| Compound | Space group | Theory | Remark | Calculated band gap [eV] |
|---|---|---|---|---|
| K₂NaGa₃Te₆ | #12 | HSE06 | doubtful | 0.28 |